Compound & Symmetry & Case & Theory & Result \\
\hline
mitrofanovite Pt3Te4 (11-20) & - & 6.0-Å-thick slab & PET-MAD-S 1.6 (machine-learned potential) & surface energy 0.94 J/m² \\
Sc3RhIn3Sn2 (10-10) & P-62m, no. 189 & 6.3-Å-thick slab & PBEsol & density of states within about 0.2 eV of the Fermi level 0.733 states/eV per atom \\